DFT results

When the reaction OH(surface) + 1/2 F2(g) → F(surface) + 1/2 O2(g) + 1/2 H2(g) on rearranged OH-terminated amorphous InGaZnO₄ with 1.7 OH/nm² replaced by F (1.16 nm² slab cell) is calculated with HSE06//r²SCAN+rVV10 (remark: not checked against measurements; one patch of a glass that a learned potential made), the mean reaction energy (from zero up to this coverage) is -0.71 eV. When the reaction H* + H* → H2(g) (recombinative desorption) at neighbouring atoms of two dimers in one row (Si-H and Si-H) on Si(001)-(2×1)-H surface with the in-plane lattice strained −1.5% from its unstrained value (in-plane supercell area 2.29 nm²) is calculated with transition-state theory on rev-vdW-DF2//r²SCAN+rVV10 (remark: r2SCAN+rVV10 missed its lab check on barriers), the log10 of the rate constant of crossing the barrier in s⁻¹ (400 °C) is -1.2, the log10 of the rate constant of crossing the barrier in s⁻¹ (600 °C) is 2.4, the log10 of the rate constant of crossing the barrier in s⁻¹ (800 °C) is 4.6 and the log10 of the rate constant of crossing the barrier in s⁻¹ (1000 °C) is 6.1.